Computed values

With r²SCAN, we obtain for a Sn atom occupying an Al lattice site in AlOs (Pm3̄m) a Bader charge of Sn of 0.87 e, a magnetic moment of Sn of 0 μB, a relaxation volume of 6.8 Å³, a shortest Sn-Os distance of 2.65 Å and a shortest Sn-Al distance of 3.03 Å. With r²SCAN, we obtain for Sn migration by the vacancy mechanism in Ni2Al3 (P-3m1) (on Al's site, paired with a vacancy of Al) (remark: in the lowest pair an atom of Ni has filled the Al vacancy and left its own site empty) a Bader charge of Sn (in the lowest state) of -0.08 e, a magnetic moment of Sn (in the lowest state) of 0 μB, a relaxation volume (in the lowest state) of -2.4 Å³, a shortest Sn-Ni distance (in the lowest state) of 2.56 Å and a shortest Sn-Al distance (in the lowest state) of 2.82 Å. With r²SCAN, we obtain for Y on Sn's site next to a vacancy of Sn in alpha-SnO (P4/nmm) (charge -1, atom: Sn with 3 O at 2.11 to 2.18 Å, 2.2 Å from the defect) a Bader charge of Sn (ground state) of 1.24 e and a change in the Bader charge of Sn (from the perfect crystal) of -0.08 e. Calculations on Sn diffusion via vacancies in molybdenum monophosphide (P6̄m2) (Mo-site substitutional–vacancy pair, vacancy also on the Mo site) with r²SCAN (remark: a structure wasn't relaxed in its final electronic state) yield a Bader charge of Sn (in the lowest state) of 0.95 e, a magnetic moment of Sn (in the lowest state) of 0 μB, a relaxation volume (in the lowest state) of 9.1 Å³, a shortest Sn-P distance (in the lowest state) of 2.58 Å and a shortest Sn-Mo distance (in the lowest state) of 3.16 Å.